Calculated properties

| Compound | Symmetry | Case | Theory | Remark | Result |
|---|---|---|---|---|---|
| Cu2ZnSiS2Se2 | Fmm2 | Ga substituting for Si, 1 in 4 | PET-OMat-S (machine-learned potential) | - | energy of substitution -0.42 eV |
| Ga2Fe6B | P31m | cadmium incorporated on the gallium sublattice (CdGa), 1 of 6 replaced | r2SCAN+rVV10 | - | electronic density of states near the Fermi level (within about 0.4 eV) 0.471 states/eV per atom; spin polarization near the Fermi level -54.86 %; total spin moment ms of the cell 45.78 μ_B; max. atomic spin moment ms 2.800 μ_B |
| Ga2SnBi2 | I4/mmm | (101) surface, 7.5 Å film | DFT-PBEsol | - | average nearest-neighbor distance ⟨dNN⟩ 2.818 angstrom; film thickness (nucleus to nucleus) 6.428 angstrom; minimum interatomic distance 2.650 angstrom |
| Ti6C5F | C2/m | neutral C vacancy (site 3 of 3), 36-atom cell | hybrid DFT (HSE06) | - | electronic density of states near the Fermi level (within about 0.4 eV) 0.248 states/eV per atom |
| Mo2W4NbTa | P-4m2 | - | HISS | - | electronic density of states near the Fermi level (within about 0.4 eV) 0.325 states/eV per atom |
| TaOsSb | F-43m | (110) surface, 13.1 Å film | DFT (LDA) | doubtful: it includes the strain energy of another functional's geometry | specific surface energy 2.29 J/m^2 |
| AlMo4Nb2Ti | R-3m | - | PET-OMat-S (machine-learned potential) | - | elastic stiffness c44 43.62 GPa; Poisson's ratio from the Hill-averaged bulk and shear moduli 0.378; isotropic aggregate VP 5.479 km s⁻¹; transverse wave speed cT in a polycrystalline solid 2.424 km s⁻¹; elastic Debye temperature θD 321.5 K |
| TaSc8 | I4/mmm | - | PET-MAD-S 1.6 (machine-learned potential) | - | E_form 0.13 eV atom⁻¹ |
| NbNaCs2OF5 | I4mm | neutral sodium self-interstitial (Na(i)), 30-atom host supercell | hybrid DFT (HSE06) | doubtful: the average over energy may be far from the value at the Fermi level itself, and can even change the other way | electronic density of states near the Fermi level (within about 0.4 eV) 0.266 states/eV per atom |
| TaHfS2Te2 | P3m1 | - | r2SCAN+D3(BJ) | - | lattice parameter a 3.654 angstrom; unit-cell edge length c 12.79 angstrom |
| ZrTiZnGa | I-4m2 | (100) surface, 6.2 Å film | hybrid DFT (HSE06) | doubtful: it includes the strain energy of another functional's geometry | specific surface energy 1.72 J/m^2 |
| MoRbPO5Cl | P4/nmm | (100) facet, t_film = 12.9 Å | SOGGA | - | conduction band minimum below the vacuum level 4.38 eV |
| ZnRhFeTa | F-43m | (110) facet, t_film = 4.2 Å | DFT-PBEsol | - | electronic density of states near the Fermi level (within about 0.2 eV) 0.912 states/eV per atom; spin polarization near the Fermi level -46.74 %; max. atomic spin moment ms 1.336 μ_B |
| Ti3Zn2Ga | P4/mmm | (101) surface, 8.1 Å film | DFT-PBEsol | - | specific surface energy 2.18 J/m^2 |
| AlGa4P2As3 | P1 | neutral phosphorus vacancy (VP) (next to 4 Ga), 30-atom cell, μi = μi(pure element) | SevenNet-l3i5 (machine-learned potential) | - | E_form 2.77 eV |
| InAuHf | I4/mmm | (110) facet, t_film = 7.2 Å | HSE12 | - | electronic density of states near the Fermi level (within about 0.2 eV) 0.319 states/eV per atom |
| Zr3N2 | R3m | (11-20) surface, 8.0 Å film | DFT-PBEsol | - | specific surface energy 2.34 J/m^2 |
| ZnHf5 | P4/mmm | - | DFT (LDA) | doubtful: it includes the strain energy of another functional's geometry | E_form 0.00 eV atom⁻¹ |
| CdGeP2 chalcopyrite | - | bromine incorporated on the phosphorus sublattice (BrP), 1 of 16 replaced | DFT-PBEsol | - | energy of substitution 0.58 eV |
| MoAlSb | I4mm | - | SevenNet-0 (machine-learned potential) | - | E_form -0.11 eV atom⁻¹ |
| Cu2NiCo | P3m1 | (11-20) facet, t_film = 5.0 Å | EAM (force field) | - | specific surface energy 1.92 J/m^2 |
| AgV4Te8 | I-4m2 | neutral tellurium vacancy (Vac(Te)) (4-fold site), 26-atom cell, μi = μi(pure element) | SevenNet-l3i5 (machine-learned potential) | - | E_form 1.18 eV |
| B1 TaC | - | (001) facet, t_film = 6.7 Å | DFT (LDA) | - | electronic density of states near the Fermi level (within about 0.2 eV) 0.343 states/eV per atom |
| Cu2ScSi | Cmcm | neutral copper vacancy (VCu), 32-atom host supercell | DFT (r2SCAN) | - | electronic density of states near the Fermi level (within about 0.4 eV) 0.424 states/eV per atom |
| RuGd7I12 | R-3 | bromine incorporated on the iodine sublattice (BrI) (site 2 of 2), 8.33% Br doping | hybrid DFT (HSE06) | - | calculated widest DOS gap near the Fermi level EF 0.586 eV; calculated HOMO-LUMO energy gap ΔEHL 0.000 eV; total spin moment ms of the cell 52 μ_B; max. atomic spin moment ms 7.126 μ_B |
| PdRhSc2 | P4/mmm | lithium incorporated on the palladium sublattice (LiPd), 1 of 8 replaced | DFT-PBEsol | - | electronic density of states near the Fermi level (within about 0.4 eV) 0.617 states/eV per atom |
| LaKSiSe4 | P2_1 | bismuth incorporated on the silicon sublattice (BiSi), 1 of 4 replaced | hybrid DFT (HSE06) | - | calculated widest DOS gap near the Fermi level EF 1.556 eV; calculated HOMO-LUMO energy gap ΔEHL 0.822 eV; total spin moment ms of the cell 1 μ_B; max. atomic spin moment ms 0.256 μ_B |
| PtCaBa | P4/nmm | - | DFT-PBEsol | - | elastic stiffness c44 11.55 GPa; Poisson's ratio from the Hill-averaged bulk and shear moduli 0.345; isotropic aggregate VP 2.840 km s⁻¹; transverse wave speed cT in a polycrystalline solid 1.381 km s⁻¹; elastic Debye temperature θD 148.9 K |
| Ta5As2P3 | P-6m2 | neutral phosphorus vacancy (VP) (site 2 of 2), 30-atom cell, μi = μi(pure element) | hybrid DFT (HSE06) | doubtful: it includes the strain energy of another functional's geometry | E_form 5.05 eV |
| W4Te3S5 | Pm | - | r2SCAN+rVV10 | - | calculated band gap 0.00 eV |
| SnV7 | I4/mmm | (100) facet, t_film = 10.6 Å | vdW-DF3-opt1 | doubtful: it includes the strain energy of another functional's geometry | specific surface energy 2.42 J/m^2 |
| Mg4ZnIn5 | P4/mmm | (101) surface, 6.3 Å film | DFT-PBEsol | - | average nearest-neighbor distance ⟨dNN⟩ 2.984 angstrom; film thickness (nucleus to nucleus) 7.019 angstrom; minimum interatomic distance 2.621 angstrom |